{"formula": "clean wz-ZnO(10-10) surface", "case": "surface Zn atom (bonded to 3 O, and to Cl of the adsorbate; level with the adsorbate-free surface's top heavy atom; one of 2 alike) beside intact adsorbed HfCl4, surface coverage 0.75 nm⁻²", "xc": "r2SCAN ΔSCF on r2SCAN+rVV10 geometries", "remark": "its lab check passed, but had no case like this; its calibration, in a metal, may not carry over", "core-level Zn 2p3/2 binding energy (from the vacuum level of the adsorbate-free surface, calibrated to one measured line) [eV]": 1026.45}